First-principles data

According to MACE-MPA-0 (machine-learned potential), the (100) surface of YPt2Cu2 (space group I4/mmm) (5.6 Å film) has an E_surf of 1.42 J/m².
According to HISS, the (112̄0) surface plane of KPbP (space group P6₃mc) (4.1 Å thick) (remark: doubtful: it includes the strain energy of another functional's geometry) has an E_surf of 0.36 J/m².
At the r²SCAN level, the (100) surface plane of In₄GaNAs₄ (space group I4̄) (9.1 Å thick) shows an E_surf of 0.92 J/m².
At the PBEsol level, the (001) surface plane of V₂MoO₆ (space group P4₂/mnm) (16.5 Å thick) (remark: doubtful) shows an E_surf of 1.37 J/m².
According to PBEsol, the (0001) surface plane of Ta₃W (space group R3̄m) (3.8 Å thick) has an E_surf of 3.17 J/m².
At the r²SCAN level, the (101) surface plane of Sc₃Pd₂ (space group P4/mmm) (12.8 Å thick) shows an E_surf of 1.55 J/m².
At the PBEsol level, the (100) surface plane of Ag₂GaBO₄ (space group I4̄) (9.7 Å thick) shows an E_surf of 1.12 J/m².
According to PBEsol, the (101) surface plane of V₄Fe₅Ga (space group P4/mmm) (8.4 Å thick) (remark: doubtful) has an E_surf of 3.12 J/m².
According to EAM (force field), the (001) surface plane of TaPd₃ (space group Pmmn) (9.7 Å thick) has an E_surf of 1.34 J/m².
According to r²SCAN+rVV10, the (110) surface plane of ThNiSi (space group I4₁md) (10.0 Å thick) has an E_surf of 1.83 J/m².
At the HSE06 level, the (112̄0) surface plane of Ba₂MgAu₆Si (space group R3̄m) (10.1 Å thick) (remark: doubtful: it includes the strain energy of another functional's geometry) shows an E_surf of 0.60 J/m².
According to PET-OMat-S (machine-learned potential), the (100) surface plane of V₃Ga₂ (space group P4/mbm) (6.5 Å thick) has an E_surf of 2.29 J/m².
According to PET-MAD-S 1.6 (machine-learned potential), the (010) surface of BaSi2 (space group C2/m) (6.3 Å film) has an E_surf of 0.58 J/m².
According to PBEsol, the (101̄0) surface plane of Pd₂AgSn₂ (space group P3̄m1) (7.8 Å thick) has an E_surf of 1.29 J/m².
At the PBEsol level, the (100) surface plane of SrPd₂Ge₂ (space group I4/mmm) (8.7 Å thick) shows an E_surf of 1.04 J/m².
At the HSE06 level, the (112̄0) surface plane of LiNbO₂ (space group R3m) (7.2 Å thick) shows an E_surf of 2.38 J/m².
At the PET-OMat-S (machine-learned potential) level, the (100) surface of Cs2NiBr5 (space group I4mm) (7.5 Å film) shows an E_surf of 0.08 J/m².
According to SG4, the (010) surface plane of RuBiAs (space group P2₁/c) (12.9 Å thick) (remark: doubtful: it includes the strain energy of another functional's geometry) has an E_surf of 1.04 J/m².
At the r²SCAN+rVV10 level, the (001) surface of La2Ni3Si2 (space group C2/m) (17.8 Å film) (remark: doubtful: it includes the strain energy of another functional's geometry) shows an E_surf of 1.64 J/m².
At the HISS level, the (100) surface plane of Sc₂RuZn₄ (space group P4/nmm) (6.7 Å thick) (remark: doubtful: it includes the strain energy of another functional's geometry) shows an E_surf of 1.50 J/m².
According to PBEsol, the (110) surface plane of Ag₂CdGeSe₂Te₂ (space group Fmm2) (6.1 Å thick) has an E_surf of 0.45 J/m².
At the GAM level, the (101̄1) surface plane of WRh₃ (space group P6₃/mmc) (15.9 Å thick) (remark: doubtful: it includes the strain energy of another functional's geometry) shows an E_surf of 3.03 J/m².
At the PBEsol level, the (11-20) surface of Cs2Rb2HgBi2 (space group R-3m) (12.7 Å film) shows an E_surf of 0.19 J/m².
According to r²SCAN+rVV10, the (010) surface of FeTa2O6 (space group C2/m) (3.8 Å film) (remark: doubtful: it includes the strain energy of another functional's geometry) has an E_surf of 1.06 J/m².